First-principles data

AsCo2LaN(100) slab [Cmcm, No. 63], 5.6 Å film
functional: DFT-PBEsol
DOS within ~0.2 eV of EF: 0.829 states/eV per atom
spin polarization around the Fermi energy: 4.33 %
highest spin magnetic moment among all atomic sites: 0.081 μB

CaMnRuSi2(100) slab [I-4m2, No. 119], 4.0 Å film
functional: DFT-PBEsol
DOS within ~0.2 eV of EF: 0.584 states/eV per atom
spin polarization around the Fermi energy: 5.52 %
highest spin magnetic moment among all atomic sites: 3.411 μB

AuTa5(100) slab [Cmmm, No. 65], 6.9 Å film
functional: HISS
DOS within ~0.2 eV of EF: 0.665 states/eV per atom

NNb3(001) slab [Pnma, No. 62], 8.1 Å film
functional: DFT-PBEsol
DOS within ~0.2 eV of EF: 0.809 states/eV per atom

Ge6NbTi2 [C222, No. 21]
functional: vdW-DF2
DOS within ~0.2 eV of EF: 0.366 states/eV per atom

MoSiTa [P-62m, No. 189]
functional: v2-sregTM
DOS within ~0.2 eV of EF: 0.350 states/eV per atom

Ga3Mn2Ti(100) slab [Cmmm, No. 65], 5.7 Å film
functional: DFT-r2SCAN
remark: doubtful
DOS within ~0.2 eV of EF: 0.654 states/eV per atom
spin polarization around the Fermi energy: -19.93 %
highest spin magnetic moment among all atomic sites: 4.061 μB

dititanium carbide(10-10) slab [P-3m1, No. 164], 10.5 Å film
functional: DFT-HSE06
DOS within ~0.2 eV of EF: 0.726 states/eV per atom